α-cristobalite SiO$_2$(101) slab with single (Q3) silanols at a coverage of 4.9 nm⁻², Hf atom (in C6H19AlHfN3O2; bonded to O and 3 N) of the adsorbed product of the step Al-O-H* + Hf(NMe2)4 → Al-O-Hf(NMe2)3* + HNMe2 (earlier: AlMe3 monomer binds at O-H and loses Me as CH4, then H2O replaces the grafted group's Me with OH, releasing CH4 (twice)), adsorbate coverage of 0.61 per nm²; r2SCAN+rVV10 (remark: the product may have lower forms); Hf–O bond length 1.91 Å; shortest Hf-N bond distance 2.02 Å; largest bond length d(Hf–N) 2.12 Å; z coordinate relative to the highest non-hydrogen atom of the slab without adsorbate 2.7 Å
hydroxylated α-Al2O3(0001), with 15.3 bridging OH per nm², Hf atom (in C13H17HfO; bonded to O and 6 C, and to 3 O of the surface) of the adsorbed product of the step O-H* + Hf(MeCp)2Me(OMe) → O-Hf(MeCp)2(OMe)* + CH4, coverage 0.73 per nm²; r2SCAN+rVV10 (remark: the product may have lower forms); Hf–O bond length 2.00 Å; shortest Hf-C bond distance 2.49 Å; largest bond length d(Hf–C) 2.57 Å; minimum Hf–O bond distance to the substrate 2.06 Å; longest Hf–O(surf) bond length 2.38 Å; z coordinate relative to the highest non-hydrogen atom of the slab without adsorbate 1.8 Å